First-principles data

| Formula | Space group | Case | Theory | Remark | Result |
|---|---|---|---|---|---|
| MgIn2GeN4 | No. 121 | - | DFT (r2SCAN) | - | ΔH_f -0.38 eV atom⁻¹ |
| V6WSi | No. 200 | - | DFT (r2SCAN) | - | ΔH_f -0.23 eV atom⁻¹ |
| LaNiN | No. 131 | - | MACE-MPA-0 (machine-learned potential) | - | Voigt–Reuss–Hill shear modulus 37.98 GPa; Young's modulus (Voigt–Reuss–Hill average) 102.2 GPa; C11 219.2 GPa; C12 74.80 GPa; C13 60.94 GPa; C33 171.2 GPa |
| Ca3Ti2O7 | No. 139 | - | DFT (PBEsol) | - | bulk modulus K 163 GPa |
| Ti3Fe | Immm | - | DFT (PBEsol) | - | ΔH_f -0.21 eV atom⁻¹ |
| CsLiPdF6 | No. 149 | - | SOGGA | - | min. optical phonon freq. at Γ (imag. as negative) 49.31 cm⁻¹ |
| Nb6C3N | No. 146 | - | DFT (LDA) | - | calculated electronic band gap 0.00 eV |
| Co2PtNi | No. 139 | under biaxial strain of -2% in the (100) plane | DFT (PBEsol) | without LO-TO splitting | highest Γ-point phonon frequency 267 cm⁻¹ |
| CaIr2SiGe | I4mm | - | LAK | - | atomic volume 17.6 Å^3/atom |
| Cd3HgSb4As4 | R3m | - | DFT (r2SCAN) | - | atomic volume 25.6 Å^3/atom |
| K2CuBr | No. 63 | - | DFT (PBEsol) | - | ΔH_f -0.69 eV atom⁻¹ |
| MgY4Se7 | No. 8 | under uniaxial strain of +1% in the [010] direction | DFT (PBEsol) | - | unit cell dimension a 12.96 Å; b-axis lattice constant 3.959 Å; c 11.84 Å; density ρ 5.286 g cm⁻³; nearest-neighbor distance averaged over all atoms 2.764 Å; shortest Mg nearest-neighbour distance 2.659 Å |
| Sn3Si5GeC3 | No. 8 | under biaxial strain of +3% in the (001) plane | DFT (r2SCAN) | without LO-TO splitting | highest Γ-point phonon frequency 706 cm⁻¹ |
| BiSbAlS4I | Cm | - | DFT (LDA) | - | atomic volume 24.1 Å^3/atom |
| BaBi2O4 | C2/m | - | RS-DDH | - | calculated electronic band gap 4.23 eV |
| In3AlP2Sb2 | No. 156 | - | DFT (PBEsol) | - | atomic volume 28.5 Å^3/atom |